{"compound": "Sc2AgSn", "space_group": "Fm-3m, no. 225", "method": "r2SCAN", "mass density [g/cm3]": 6.224, "mean nearest-neighbor separation [Å]": 3.016, "length of lattice vector a [Å]": 6.964, "mean Sc-site bond distance (CN = 8) [Å]": 3.016}